## orthorhombic Al8As2PN5 [C222], dopants on mutually distant sites
PBE results
remark: doubtful
interaction energy of the pair (negative for attraction): 0.576 eV

## triclinic BiSi15 [P-1], near pair
PBEsol results
interaction energy of the pair (negative for attraction): 0.060 eV

## triclinic Y2TaNbO7N [P1], near pair
PBEsol results
interaction energy of the pair (negative for attraction): -1.988 eV

## triclinic Ge3Si12P [P1], dopants on mutually distant sites
LDA results
remark: doubtful: it includes the strain energy of another functional's geometry
interaction energy of the pair (negative for attraction): -0.001 eV

## orthorhombic AlSn7Te8 [Fmm2], near pair
rSCAN results
remark: doubtful: it includes the strain energy of another functional's geometry
interaction energy of the pair (negative for attraction): 0.355 eV

## monoclinic Sn2Re2AsS7 [Cm], dopants on mutually distant sites
r2SCAN results
remark: doubtful: it includes the strain energy of another functional's geometry
interaction energy of the pair (negative for attraction): 0.266 eV

## monoclinic Hf2Sn6PS15 [Cm], dopants on mutually distant sites
r2SCAN+D3(BJ) results
remark: doubtful: it includes the strain energy of another functional's geometry
interaction energy of the pair (negative for attraction): 0.250 eV

## triclinic Hf12As2S19Se3 [P1], dopants on mutually distant sites
PBE+D3(BJ) results
interaction energy of the pair (negative for attraction): -0.146 eV

## monoclinic HfNb8N9 [C2], intermediate pair
PET-MAD-S 1.6 (machine-learned potential) results
interaction energy of the pair (negative for attraction): 0.025 eV

## Mg2Cd4Zn4TeS9 [Cm], close pair
r2SCAN+SOC results
remark: doubtful: it includes the strain energy of another functional's geometry
interaction energy of the pair (negative for attraction): -1.003 eV

## triclinic Y6O8Cl [P-1], intermediate pair
r2SCAN results
interaction energy of the pair (negative for attraction): -1.116 eV

## orthorhombic Y7TiN8 [Fmm2], near pair
optB88-vdW results
remark: doubtful: it includes the strain energy of another functional's geometry
interaction energy of the pair (negative for attraction): 0.040 eV